DFT results

Crystal & Symmetry & Case & Theory & Result \\
\hline
Cd$_5$OTe$_4$ & I$\bar{4}$m2 & [001] axis strained uniaxially by -3.6% & PBEsol & calculated lowest direct bandgap 0.555 eV \\
In$_5$AlP$_4$Sb$_2$ & Pmm2 & - & HSE06 & calculated lowest direct bandgap 0.778 eV \\
GaAl3As2P2 & Pm & -4.5% uniaxial strain along [010] & GLLB-SC & calculated lowest direct bandgap 1.946 eV \\
Ba$_2$Bi$_2$O$_5$ & P2$_1$/c & +1.5% strain along the [010] axis, no transverse cell relaxation & HSE06 & calculated lowest direct bandgap 3.056 eV \\
LiBeP & P6$_3$/mmc & - & HSE06 & calculated lowest direct bandgap 2.710 eV \\
Al$_4$GaNP$_4$ & Imm2 & [001] axis strained uniaxially by +2% & HSE06@PBE & calculated lowest direct bandgap 1.412 eV \\
K5AgO2Se & P4/mmm & -1% uniaxial strain along [001] & HISS & calculated lowest direct bandgap 3.405 eV; direction-averaged hole mass m$_h$ (harmonic mean) 1.580 m_0 \\
Sc2GaAlN4 & I-4 & -3% uniaxial strain along [110] & HSE06 & calculated lowest direct bandgap 4.039 eV \\